Computed values

In2SrBa2As4 [P-1], neutral Sr vacancy, 36-atom simulation cell, with respect to the elemental phases by PBEsol → E_form 3.48 eV
(110) In2CuLa surface [Cmcm], 8.3 Å thin film by rMS-RPBEl (remark: doubtful: it includes the strain energy of another functional's geometry) → surface energy per unit area 0.97 J/m²
(10-11) Bi2Sn4P surface [R-3m], 7.4 Å thin film by r2SCAN+rVV10 (remark: doubtful: it includes the strain energy of another functional's geometry) → surface energy per unit area 0.49 J/m²
Sn2Mg2Ba [P4/nmm] by BEEF-vdW → density of states within about 0.4 eV of the Fermi energy 0.276 states/eV per atom
Al3Ir [Cmcm] by r2SCAN+rVV10 → density of states within about 0.2 eV of the Fermi energy 0.202 states/eV per atom
TiP2S6 [R3] by r2SCAN → calculated band-gap energy 1.55 eV
(101) Al3Ni2Pd surface [P4/mmm], 11.1 Å thin film by r2SCAN-L → density of states within about 0.2 eV of the Fermi energy 0.469 states/eV per atom
(10-10) In3Pt2Ca3 surface [P-62m], 12.7 Å thin film by PET-OMat-S (machine-learned potential) → surface energy per unit area 0.75 J/m²
(110) RhRu4Ti5 surface [P4/mmm], 4.3 Å thin film by optB88-vdW → calculated band-gap energy 0.00 eV
Ni6Zn2N [P4/mmm], Hg substituting for Zn, 1 in 8 by LDA → density of states within about 0.4 eV of the Fermi energy 0.796 states/eV per atom
BeP2 [C2/c], (001) surface, 7.5 Å film by r2SCAN → surface energy per unit area 1.49 J/m²
WPtAu [P4/nmm], (100) surface, 9.7 Å film by HSE06 → WF 4.79 eV
Tl2LaNaI6 [R3], Li on the Na site, 1 of 4 replaced by HSE06 → substitution energy E_sub 0.30 eV
Mo2TaSi6 [C2/m] by MACE-MPA-0 (machine-learned potential) → GH 158.2 GPa, polycrystalline Young's modulus (Hill) 387.6 GPa, Poisson's ratio (Hill) 0.225, longitudinal wave velocity of the polycrystalline aggregate 7.859 km/s, polycrystalline shear wave velocity 4.681 km/s, θD^el 642.7 K
(010) BiPd4As3 surface [Imm2], 18.0 Å thin film by r2SCAN → average nearest-neighbour interatomic distance 2.545 Å, slab thickness between the outermost nuclei 17.02 Å, shortest interatomic distance d_min 2.448 Å
In2AgSc3 [P4/mmm], neutral interstitial N, cell size N_atoms = 24 by r2SCAN → density of states within about 0.4 eV of the Fermi energy 0.661 states/eV per atom
VHf2S3Se3 [P1] by HSE06+D3(BJ) → density of states within about 0.4 eV of the Fermi energy 0.076 states/eV per atom, spin polarization P close to the Fermi level 78.52 %, max. atomic spin moment ms 1.165 Bohr magnetons
(10-10) CoFe2 surface [P-3m1], 6.9 Å thin film by HSE06 → density of states within about 0.2 eV of the Fermi energy 0.270 states/eV per atom, spin polarization P close to the Fermi level -13.49 %, max. atomic spin moment ms 3.282 Bohr magnetons
IrFe3, (100)-cut slab, ~8 Å thick ({0001} of the parent hexagonal lattice), outermost Fe replaced by Co by PBEsol (remark: doubtful) → average nearest-neighbour interatomic distance 2.441 Å, thickness between the outermost atoms 5.959 Å, distance from a substituted site to the nearest host atom in the film 2.431 Å
Cu4GaTe5 [R3m] by r2SCAN → a-axis length 4.184 Å, c 51.22 Å, density 6.171 g/cm³, average nearest-neighbour interatomic distance 2.544 Å, shortest interatomic distance d_min 2.520 Å
In2AlAs3 [Pm], Fe substituting for Al (site 1 of 2), 1 in 4 by LAK → cell spin magnetic moment 5 Bohr magnetons, max. atomic spin moment ms 3.709 Bohr magnetons
BiAgCs2I5Br [I4mm] by r2SCAN → hole effective mass mh* harmonically averaged over directions 0.358 m_0
CuTe2Se2 [P-1], neutral Se on the Te site, 30-atom simulation cell, with respect to the elemental phases by r2SCAN → E_form 0.07 eV
IrHf6Sb2 [P31m], Bi on the Sb site, 1 of 6 replaced by r2SCAN → substitution energy E_sub 1.08 eV